| crystal | symmetry | theory | ΔH<sub>f</sub> [eV per atom] |
|---|---|---|---|
| Br<sub>4</sub>K<sub>2</sub>Ni | #139 | r2SCAN | -1.5 |